Calculated properties

Formula, Case, Functional, Remark, Core-electron binding energy shift ΔCEBE of In 3d from the In mean in the defect-free film [eV]
amorphous InGaZnO4 cooled from the melt at 270 K/ps, "In atom (with a share of the trapped electrons; neighbours O at 2.10, 2.24, 2.26 and 2.38 Å; nearest metal In at 2.95 Å; 2.73 Å from the defect) at an O vacancy holding one H (charge -1; as H on metal; the missing O was bonded to 2 In and 1 Ga; nearest metals Ga at 1.6 Å, In at 2.1 Å, In at 2.7 Å, Ga at 3.5 Å and Ga at 3.6 Å)", r2SCAN ΔSCF, "not checked against measurements; a learned potential made the glass; it may ionize in a larger cell; metals trap two of the electrons, and in HSE06 such forms are almost never as stable as charge +1; without the cell's charged background, about 0.2 eV higher per unit of positive charge", -0.46